Computed values

- Sc2PdGa in P4/mmm, No. 123: r2SCAN width of the hyperbolic region 0.00 eV, average interband ε₂ between 800 and 2500 nm 35
- La2Pt2Zn3 in C2/m, No. 12: r2SCAN width of the hyperbolic region 0.00 eV, average interband ε₂ between 800 and 2500 nm 35
- Sc3Pd4 in R-3, No. 148: r2SCAN width of the hyperbolic region 0.00 eV, average interband ε₂ between 800 and 2500 nm 44
- YbGa5 in I4/mmm, No. 139: r2SCAN width of the hyperbolic region 0.00 eV, average interband ε₂ between 800 and 2500 nm 41